amorphous InGaZnO$_4$, Zn atom (bonded to 3 O; to 4 O without the defect; 1.72 Å from the defect) at an O vacancy holding one H (charge -1; as H on metal; the missing O was bonded to 1 In, 1 Ga and 1 Zn; nearest metals Zn at 1.7 Å, In at 1.9 Å, Ga at 2.3 Å, Ga at 2.6 Å and Ga at 3.1 Å) by HSE06 on r2SCAN geometries (remark: such values missed their lab check; a learned potential made the glass; it may ionize in a larger cell; metals trap two of the electrons, and in HSE06 such forms are almost never as stable as charge +1) -> ⁶⁷Zn C_Q 11.2 MHz
amorphous indium gallium zinc oxide with an atomic ratio of In:Ga:Zn = 1:1:2, Zn atom (bonded to 4 O; 3.65 Å from the defect) at an O vacancy with one H 2.4 Å away (charge -1; as H on metal; the missing O was bonded to 1 In, 1 Ga and 2 Zn; the metals nearest to the vacant site are Zn at 1.5 Å, Zn at 1.6 Å, In at 2.0 Å, Ga at 3.0 Å and Ga at 3.6 Å) by r2SCAN (remark: such values missed their lab check; a learned potential made the glass; it may ionize in a larger cell; metals trap two of the electrons, and in HSE06 such forms are almost never as stable as charge +1; includes a lasting rearrangement of the glass) -> ⁶⁷Zn C_Q 24.3 MHz, asymmetry parameter η of the electric field gradient tensor 0.61
a-In-Zn-O (cation ratio In:Zn = 1:5), Zn atom (bonded to 5 O; to 4 O without the defect; 2.41 Å from the defect) at interstitial H (charge +1; as a hydroxyl; nearest metals Zn at 2.4 Å, Zn at 2.4 Å, Zn at 2.5 Å, Zn at 2.8 Å and Zn at 2.8 Å) by HSE06 on r2SCAN geometries (remark: such values missed their lab check; a learned potential made the glass) -> ⁶⁷Zn C_Q -12.5 MHz
amorphous indium gallium zinc oxide with an atomic ratio of In:Ga:Zn = 3:2:1, Zn atom (bonded to 4 O; 3.21 Å from the defect) at an O vacancy holding one H (charge -1; as H on metal; the missing O was bonded to 1 In, 1 Ga and 1 Zn; nearest metals In at 1.7 Å, Ga at 1.8 Å, Ga at 2.7 Å, Ga at 3.1 Å and In at 3.7 Å) by LAK on r2SCAN geometries (remark: such values missed their lab check; a learned potential made the glass; metals trap two of the electrons, and in HSE06 such forms are almost never as stable as charge +1; includes a lasting rearrangement of the glass) -> ⁶⁷Zn C_Q 17.4 MHz